formula & symmetry & system & functional & ionization energy [eV] \\
\hline
ordered Ga$_{0.25}$Al$_{0.75}$N(11$\bar{2}$0) surface & P3m1 & slab thickness = 6.3 Å & PBE+D3 & 5.88 \\
CuInO$_2$ (copper indium oxide) & R3m & (11$\bar{2}$0) face, slab thickness = 5.2 Å & GGA-PBEsol & 4.61 \\
BaCd$_2$Sb$_2$(10$\bar{1}$1) surface & P$\bar{3}$m1 & slab thickness = 11.0 Å & GGA-PBEsol & 3.79 \\
ordered Ga$_{0.8}$Al$_{0.2}$As(100) surface & Imm2 & slab thickness = 6.0 Å & r²SCAN & 5.34 \\